According to DFT (r2SCAN), a (010)-oriented surface of Y2Zr2O7 in C2/m (4.7 Å thick) has a γ_surf of 1.37 J m-2.
At the DD-r2SCANH level, tetragonal BaO2 in I4/mmm shows a theoretical band gap Eg of 5.18 eV.
At the optB88-vdW level, HfZr7Si8 in Cm shows an electronic density of states near the Fermi level (within about 0.4 eV) of 0.316 states/eV per atom.
According to BEEF-vdW, a (110)-oriented surface of Cu3SbTe4 in Pmn21 (11.1 Å thick) has a workfunction of 5.21 eV.
According to r2SCAN+SOC, a (110)-oriented surface of MoRuAl in I4mm (8.3 Å thick) has a workfunction of 4.63 eV.
At the HISS level, a freestanding sheet of ScBr2I in C2/m (2L) shows a theoretical Eg (direct) of 4.363 eV.
According to DFT (r2SCAN), N substituting for O (site 1 of 3) in Rb2NaMnO4 in P21/m (1 in every 16 substituted) (remark: doubtful) has a theoretical maximum gap around the Fermi energy of 0.937 eV.
According to DFT (PBEsol), a (0001)-oriented surface of Fe2O3 in R-3c (6.6 Å thick) (remark: doubtful) has a γ_surf of 1.40 J m-2. Experiment gives Fe2O3 (R-3c) a mean surface energy of 1.357 J/m².
At the DFT (r2SCAN) level, a neutral vacant Zn site (next to 8 Ag and 4 Zn) in Ag4Zn3 in I4/mmm (Zn-rich limit, 35-atom supercell) (remark: doubtful) shows a ΔEf of 0.49 eV.
According to hybrid DFT (HSE06), a neutral Ta vacancy (site 2 of 2) in HfTaNbN3 in P3m1 (48-atom cell) has an electronic density of states near the Fermi level (within about 0.4 eV) of 0.211 states/eV per atom.
At the DFT (PBEsol) level, Ru7Rh2Ni in P3m1 shows a unit-cell parameter a of 2.682 Å and a c-axis lattice parameter of 21.07 Å.
According to DFT (PBEsol), a (110)-oriented surface of Ag8Sb in I4/mmm (12.3 Å thick) has a γ_surf of 1.20 J m-2.